DFT results

| formula | space group | theory | remark | photon energy hν at the 1 per micron onset of direct absorption [eV] | computed absorption threshold measured from the band-gap energy [eV] | photon energy hν at the 10 per micron onset of direct absorption [eV] | α_direct at λ = 589 nm [per μm] | ideal PCE at 0.5 μm absorber thickness (direct transitions only) [%] |
|---|---|---|---|---|---|---|---|---|
| SrLaMnNbO6 | Pc | r2SCAN+U shifted to the HSE06 gap | - | 3.53 | 0.11 | 3.77 | 0.00 | 1.2 |
| Sr2BiFeO5 | Cmc21 | r2SCAN+U shifted to the HSE06 gap | - | 3.49 | 0.07 | 3.99 | 0.00 | 1.3 |
| RaAl(BO3)F2 | P63/m | r2SCAN shifted to the HSE06 gap | - | 8.44 | 0.70 | 9.15 | 0.00 | 0.0 |
| RbGdCdS3 | Cmcm | r2SCAN+rVV10 shifted to the HSE06 gap | - | 3.71 | 0.08 | 3.90 | 0.00 | 0.5 |
| AlMoO(PO4)2 | P4/ncc | r2SCAN+U shifted to the HSE06 gap | - | 3.99 | 0.52 | 4.99 | 0.00 | 0.5 |
| Sr2PbV2O8 | R3m | r2SCAN shifted to the HSE06 gap | - | 4.93 | 0.17 | 4.93 | 0.00 | 0.0 |
| Ba2Y2Ge4O13 | C2/c | r2SCAN shifted to the HSE06 gap | - | 5.66 | 0.16 | 6.60 | 0.00 | 0.0 |
| C4H8ErNO8 | P21 | r2SCAN+rVV10 shifted to the HSE06 gap | 4f levels left out | 6.37 | 0.11 | 7.10 | 0.00 | 0.0 |
| VO2F | P212121 | r2SCAN shifted to the HSE06 gap | - | 3.52 | 0.01 | 3.52 | 0.00 | 1.2 |
| C10H9F2N3O | P-1 | r2SCAN+rVV10 shifted to the HSE06 gap | - | 4.62 | 0.01 | 4.75 | 0.00 | 0.0 |
| Rb3SmY2Se6 | C2/m | r2SCAN+rVV10 shifted to the HSE06 gap | 4f levels left out | 3.47 | 0.74 | 3.55 | 0.00 | 1.2 |
| BaCuHgF6 | C2 | r2SCAN shifted to the HSE06 gap | - | 5.77 | 1.00 | 6.69 | 0.00 | 0.0 |
| Ba2H2Se | P-3m1 | r2SCAN+rVV10 shifted to the HSE06 gap | - | 3.30 | 0.40 | 3.66 | 0.00 | 1.9 |
| KCdB3O6 | C2/c | r2SCAN shifted to the HSE06 gap | - | 6.09 | 0.52 | 6.90 | 0.00 | 0.0 |
| Cs3KCr2O8 | P-3m1 | r2SCAN shifted to the HSE06 gap | - | 4.58 | 0.04 | 4.70 | 0.00 | 0.0 |
| TlGd(CO3)2 | C2/c | r2SCAN shifted to the HSE06 gap | - | 6.11 | 0.41 | 6.87 | 0.00 | 0.0 |
| Ba3Fe3TaSi2O14 | P321 | r2SCAN+U shifted to the HSE06 gap | - | 4.38 | 0.29 | 4.65 | 0.00 | 0.0 |
| Na3IrF6 | P21/c | r2SCAN shifted to the HSE06 gap | - | 4.89 | 0.11 | 8.87 | 0.00 | 0.0 |
| Cs6Br2Cl3F | C2/m | r2SCAN+rVV10 shifted to the HSE06 gap | - | 5.86 | 0.06 | 6.44 | 0.00 | 0.0 |
| CsCdBr3 | P63/mmc | r2SCAN+rVV10 shifted to the HSE06 gap | - | 4.54 | 0.42 | 4.92 | 0.00 | 0.0 |
| Cs2ScF5 | P4/mmm | r2SCAN shifted to the HSE06 gap | - | 8.59 | 0.30 | 8.83 | 0.00 | 0.0 |
| NaAg(BF4)2 | R-3 | r2SCAN shifted to the HSE06 gap | - | 8.67 | 2.53 | 9.18 | 0.00 | 0.0 |
| CoGaWO6 | P42nm | r2SCAN+U shifted to the HSE06 gap | - | 3.23 | 0.37 | 3.75 | 0.00 | 2.4 |
| CaZnOS | Pnma | r2SCAN shifted to the HSE06 gap | - | 4.02 | 0.08 | 5.01 | 0.00 | 0.0 |